| formula | space group | functional | result |
|---|---|---|---|
| Sc₃Zn₅ | I4/mmm, tetragonal | r2SCAN | Sc 3d PDOS at E_F (states/eV/Sc atom) 0.45; Zn 3d PDOS at E_F (states/eV/Zn atom) 0.006 |
| YAg₂Al₅ | Immm, orthorhombic | r2SCAN | Y 4d PDOS at E_F (states/eV/Y atom) 0.49; Ag 4d PDOS at E_F (states/eV/Ag atom) 0.043; Al 3p PDOS at E_F (states/eV/Al atom) 0.20 |